With SevenNet-0 (machine-learned potential), we obtain for MgHfO3 [C2/m, monoclinic] a bulk modulus of 102 GPa. Measurements on CsCdF3 (Pm-3m) find a bulk modulus of 63.31 GPa (perovskite (cubic), 298 K, adiabatic, ultrasonic pulse). With PET-MAD-S 1.6 (machine-learned potential), we obtain for cubic perovskite CsCdF3 a bulk modulus of 62 GPa. With PET-OMAD-S (machine-learned potential), we obtain for ZrMo5N6 [C2/m, monoclinic] a bulk modulus of 322 GPa. With PET-MAD-S 1.6 (machine-learned potential), we obtain for GeHf5N8 [Pm] a bulk modulus of 118 GPa. Calculations on ordered TiNCl0.5Br0.5 [Pmm2, orthorhombic] with PBE+D3(BJ) yield a bulk modulus of 47 GPa. Calculations on ordered Cs0.6Rb0.4Br0.4I0.6 [I4/mmm, tetragonal] with DFT-PBE yield a bulk modulus of 15 GPa. Experiment gives unstrained SrTiO3 (cubic, Pm-3m) a bulk modulus of 183 GPa (polycrystal, 293 K). Calculations on SrTiO3 [Pm-3m, cubic] (on the lattice of SrNbO3) with MACE-MPA-0 (machine-learned potential) yield a bulk modulus of 110 GPa. Calculations on GaNO4 [I-4, tetragonal] (on the lattice of AlNO4) with SevenNet-l3i5+D3(BJ) (machine-learned potential) yield a bulk modulus of 51 GPa.